DFT results

crystal; symmetry; case; method; remark; result; observed
CoAg₂Al₅; P-3m1; Zn_Al (next to 3 Ag and 9 Al), 1 out of 20; DFT (PBE); -; "electronic DOS in a window of about ±0.4 eV centered on the Fermi energy 0.452 states/eV per atom; DOS spin polarization near E_F -10.73 %; net μ_spin per cell 2.479 Bohr magnetons; max. atomic spin moment m_s 0.660 Bohr magnetons"; -
TaGe₂ (tantalum digermanide); P3₂12; Al_Ge, 1 out of 18; DFT (PBEsol); -; electronic DOS in a window of about ±0.4 eV centered on the Fermi energy 0.317 states/eV per atom; -
In₂Ga₄AsSb₅; Pm; Si_In (next to 4 Sb), 1 out of 4; r2SCAN meta-GGA; doubtful; electronic DOS in a window of about ±0.4 eV centered on the Fermi energy 0.134 states/eV per atom; -
δ-titanium hydride; Fm-3m; -; DFT (PBEsol); -; electronic DOS in a window of about ±0.4 eV centered on the Fermi energy 0.455 states/eV per atom; -
V₂S₂SeTe; P3m1; -; SCAN; -; "electronic DOS in a window of about ±0.4 eV centered on the Fermi energy 0.376 states/eV per atom; DOS spin polarization near E_F -46.76 %; max. atomic spin moment m_s 1.136 Bohr magnetons"; -
BeGeAsP; Pm; neutral Be_Ge (site 2 of 2), 32-atom simulation cell; DFT (PBEsol); -; electronic DOS in a window of about ±0.4 eV centered on the Fermi energy 0.187 states/eV per atom; -
Si₃C; P-4m2; P_Si (next to 2 C), with 16.7% phosphorus; DFT (PBEsol); -; electronic DOS in a window of about ±0.4 eV centered on the Fermi energy 0.184 states/eV per atom; -
Ni₄Mn₃Al; Im-3m; -; WC; -; "electronic DOS in a window of about ±0.4 eV centered on the Fermi energy 0.798 states/eV per atom; DOS spin polarization near E_F -32.39 %; max. atomic spin moment m_s 3.339 Bohr magnetons"; -
NiAl (nickel monoaluminide); P4/mmm; with -1% equibiaxial strain applied parallel to (001); DFT-LDA; -; electronic DOS in a window of about ±0.4 eV centered on the Fermi energy 0.434 states/eV per atom; -
HfVN2; P3m1; neutral N interstitial, under +2.4% of biaxial strain in the (0001) plane, 36-atom cell; WC; -; electronic DOS in a window of about ±0.4 eV centered on the Fermi energy 0.503 states/eV per atom; -
Mg₃Cu₂As₂Te; P4/mmm; Bi_Te, 1 out of 4; DFT (PBE); -; electronic DOS in a window of about ±0.4 eV centered on the Fermi energy 0.338 states/eV per atom; -
HfTaTi₂O₈; C2/m; -; DFT (PBEsol); -; "electronic DOS in a window of about ±0.4 eV centered on the Fermi energy 0.453 states/eV per atom; DOS spin polarization near E_F 42.20 %; max. atomic spin moment m_s 0.356 Bohr magnetons"; -
TaNi3; Pmmn; Hf substituting for Ta, 1 in 8; DFT (PBE); -; electronic DOS in a window of about ±0.4 eV centered on the Fermi energy 0.635 states/eV per atom; -
hexagonal hafnium diboride; -; -; DFT (PBEsol); -; "electronic DOS in a window of about ±0.4 eV centered on the Fermi energy 0.088 states/eV per atom; Hill shear modulus 251.3 GPa; Young's modulus E in the Hill approximation 571.1 GPa; elastic constant C11 618.7 GPa; elastic constant C12 68.88 GPa; elastic constant C13 132.1 GPa"; shear modulus 228 GPa, Young's modulus 480 GPa (hexagonal)
HfW2TiO8; Cmmm; F substituting for O (next to 1 Hf and 2 W), 1 in 16; r2SCAN meta-GGA; -; electronic DOS in a window of about ±0.4 eV centered on the Fermi energy 0.310 states/eV per atom; -
W2B; I4/mcm; neutral N interstitial, under -2% of biaxial strain in the (001) plane, 24-atom cell; DFT (PBEsol); -; electronic DOS in a window of about ±0.4 eV centered on the Fermi energy 0.522 states/eV per atom; -
Ba5Si3; P4/ncc; neutral Si vacancy (next to 1 Si), 32-atom cell; r2SCAN meta-GGA; -; electronic DOS in a window of about ±0.4 eV centered on the Fermi energy 0.528 states/eV per atom; -
Mg₃Al₄; C2/m; -; WC; -; electronic DOS in a window of about ±0.4 eV centered on the Fermi energy 0.391 states/eV per atom; -
TaNb₂CN₂; P3m1; Bi_Nb (next to 6 N), with 25% bismuth; r2SCAN meta-GGA; -; electronic DOS in a window of about ±0.4 eV centered on the Fermi energy 0.465 states/eV per atom; -
Hf₃Rh₃SiGe₂; P-6; -; vdW-DF-cx; -; electronic DOS in a window of about ±0.4 eV centered on the Fermi energy 0.551 states/eV per atom; -
SnSi₄C₃Ge₂; P3m1; Ga_Si (site 4 of 4), with 25% gallium; r2SCAN meta-GGA; -; electronic DOS in a window of about ±0.4 eV centered on the Fermi energy 0.134 states/eV per atom; -
Ni₃Fe; I4/mmm; -; DFT (PBEsol); -; "electronic DOS in a window of about ±0.4 eV centered on the Fermi energy 0.986 states/eV per atom; DOS spin polarization near E_F -52.78 %; max. atomic spin moment m_s 2.742 Bohr magnetons"; Ni3Fe (Cu3Au type, Pm-3m): ordered moment 2.97 μB (for Fe, ordered, neutron diffraction)
HfNbN2; P-6m2; -; DFT (PBE); -; "electronic DOS in a window of about ±0.4 eV centered on the Fermi energy 0.358 states/eV per atom; Hill shear modulus 163.7 GPa; Young's modulus E in the Hill approximation 412.6 GPa; elastic constant C11 530.9 GPa; elastic constant C12 177.4 GPa; elastic constant C13 145.6 GPa"; -
SnGeSi; P-3m1; P_Si, with 25% phosphorus; DFT (PBE); doubtful; electronic DOS in a window of about ±0.4 eV centered on the Fermi energy 0.145 states/eV per atom; -
Nb₂Se₃; P-1; neutral V_Se (5-fold site), 30-atom simulation cell; DFT (PBE); -; electronic DOS in a window of about ±0.4 eV centered on the Fermi energy 0.496 states/eV per atom; -
WTiRu₂O₈; Cmm2; F_O (site 1 of 4), with 12.5% fluorine; DFT-LDA; doubtful: the average over energy may be far from the value at the Fermi level itself, and can even change the other way; electronic DOS in a window of about ±0.4 eV centered on the Fermi energy 0.331 states/eV per atom; -
LiIn; Pm-3m; neutral Li_In, 32-atom simulation cell; SCAN; -; electronic DOS in a window of about ±0.4 eV centered on the Fermi energy 0.298 states/eV per atom; -
diamond-cubic Ge; Fd-3m; neutral O interstitial, 32-atom cell; GFN1-xTB (tight binding); -; electronic DOS in a window of about ±0.4 eV centered on the Fermi energy 0.049 states/eV per atom; -
RuCoAl₂; P4/mmm; neutral Al_Co, 32-atom simulation cell; r2SCAN meta-GGA; -; electronic DOS in a window of about ±0.4 eV centered on the Fermi energy 0.462 states/eV per atom; -
ZrAg; R-3m; neutral Ag_Zr, 32-atom simulation cell; DFT-LDA; -; electronic DOS in a window of about ±0.4 eV centered on the Fermi energy 0.888 states/eV per atom; -
ordered Ta₀.₅Nb₀.₅C; P-3m1; -; DFT (PBE); -; electronic DOS in a window of about ±0.4 eV centered on the Fermi energy 0.337 states/eV per atom; -
RuB₂ (ruthenium diboride); Pmmn; Fe_Ru, 1 out of 8; revTPSS; -; electronic DOS in a window of about ±0.4 eV centered on the Fermi energy 0.269 states/eV per atom; -